Simulation summary

HSE06 hybrid DFT gives a Sn_Hf-Sn_Hf pair in monoclinic HfO2 (P2_1/c, monoclinic) (global-minimum configuration found for each charge state) (remark: not checked against measurements) a variation in defect formation energy with Fermi level at the top of the valence band, charge state -2, isotropic volume change of -1.5% of 336 meV, a variation in defect formation energy with Fermi level at the top of the valence band, charge state -2, isotropic volume change of +1.5% of -315 meV, a change in defect formation energy at -2% biaxial strain in the (001) plane for charge state -2, with the Fermi level at the VBM of 495 meV, a change in defect formation energy at +2% biaxial strain in the (001) plane for charge state -2, with the Fermi level at the VBM of -514 meV, a formation energy change ΔE_form at the VBM for defect charge -2 (uniaxial stress ∥ [100], -1% strain) of 176 meV and a formation energy change ΔE_form at the VBM for defect charge -2 (uniaxial stress ∥ [100], +1% strain) of -183 meV.

PBEsol ΔSCF on r²SCAN+rVV10 geometries gives an Al atom (in AlCl; bonded to Cl, and to 3 O of the surface) of the adsorbed product of the step O-H* + O-AlCl2* → (O)2AlCl* + HCl (earlier: AlCl3 monomer binds at O-H and loses Cl as HCl) on OH-terminated amorphous InGaZnO4 (6.9 OH nm⁻²) (θ = 0.86 nm⁻²) (remark: its lab check passed, but had no case like this; one small patch, and a learned potential made the glass; the surface is metastable, as it has a lower form; its calibration, in a metal, may not carry over; the product may have lower forms) an Al 2p3/2 binding energy (referenced to the vacuum level of the adsorbate-free surface, calibrated to one measured line) of 78.24 eV.